Calculated properties

Calculations on an In atom (neighbours O at 2.06, 2.15, 2.20 and 2.23 Å; H at 1.93 Å; nearest metal Zn at 2.95 Å; 1.87 Å from the defect) at an O vacancy holding two H (charge +2; as one H on metal and a hydroxyl; the missing O was bonded to 3 In and 1 Zn; nearest metals In at 1.9 Å, In at 2.3 Å, Zn at 2.6 Å, In at 2.8 Å and In at 3.4 Å) in amorphous In-Ga-Zn oxide (In:Ga:Zn = 10:1:1) with LAK on r2SCAN geometries (remark: such values missed their lab check, which had only other elements; a learned potential made the glass) yield a quadrupole coupling constant C_Q of ¹¹⁵In of 286 MHz and an EFG asymmetry parameter η of 0.45.

With HSE06 on r2SCAN geometries, we obtain for an In atom (bonded to 6 O; to 5 O without the defect; 3.85 Å from the defect) at an O vacancy holding one H (charge -1; as H on metal; the missing O was bonded to 1 In and 2 Ga; nearest metals Ga at 1.7 Å, Ga at 1.8 Å, In at 2.5 Å, Ga at 3.4 Å and Zn at 3.4 Å) in a-InGaZnO4 (cooling rate 270 K/ps) (remark: such values missed their lab check, which had only other elements; a learned potential made the glass; metals trap two of the electrons, and in HSE06 such forms are almost never as stable as charge +1; includes a lasting rearrangement of the glass) a quadrupole coupling constant C_Q of ¹¹⁵In of -46 MHz.